Compound  Symmetry  Theory  Result
Zn2AuAlTe4  No. 121  DFT (r2SCAN)  ρ_calc 6.13 g cm⁻³; energy relative to competing phases 24 meV atom⁻¹; E_coh 2.84 eV per atom
Rb2GeH2  No. 2  DFT (r2SCAN)  ρ_calc 2.23 g cm⁻³; energy relative to competing phases 109 meV atom⁻¹; E_coh 2.14 eV per atom; electronic DOS g(E_F) 0.24 per eV per atom